Simulation summary

| Compound | Space group | Theory | Remark | Enthalpy of mixing ΔH_mix from the R3m end members GeAs2Te4 and PbAs2Te4 [meV/atom] |
|---|---|---|---|---|
| PbGeAs4Te8 | Cm | HSE06 | doubtful: it includes the strain energy of another functional's geometry | -5.494 |